HgAlInS2Te2 (#5) | r²SCAN | mean Hg-site bond distance (CN = 2) 2.675 Å